With vdW-DF2, we obtain for TlGaSeTe (space group R3m, no. 160) a formation energy of -0.24 eV per atom.
With r2SCAN, we obtain for BaAlCuS3 (space group Cmcm) a formation energy of -1.35 eV per atom.
With PBEsol, we obtain for YSc2P3 (space group I4/mmm, no. 139) a formation energy of -1.55 eV per atom.
Calculations on ScGe3O6H3 (space group R3m, no. 160) with LDA (remark: doubtful: it includes the strain energy of another functional's geometry) yield a formation energy of -1.59 eV per atom.
With MS-PBEl, we obtain for NbMoSi2C4 (space group P3m1) (remark: doubtful: it includes the strain energy of another functional's geometry) a formation energy of 0.17 eV per atom.
With HSE06, we obtain for KAsSeTe (space group R3m, no. 160) a formation energy of -0.48 eV per atom.
Calculations on Mo3WS12 (space group Cm) with vdW-DF-cx (remark: doubtful: it includes the strain energy of another functional's geometry) yield a formation energy of -0.51 eV per atom.
Calculations on Mg3HfCo8 (space group P3m1, no. 156) with MACE-MPA-0 (machine-learned potential) yield a formation energy of -0.13 eV per atom.
With PBEsol, we obtain for Mg3NbAu4 (space group P4/mmm, no. 123) a formation energy of -0.45 eV per atom.
Calculations on CaHgGe (space group P6_3mc, no. 186) with LDA yield a formation energy of -0.62 eV per atom.
With PBEsol, we obtain for Nb2CoNi3 (space group Cmmm) a formation energy of -0.16 eV per atom.
Calculations on NiRuGe2 (space group P2_1/m, no. 11) with HSE06 yield a formation energy of -0.24 eV per atom.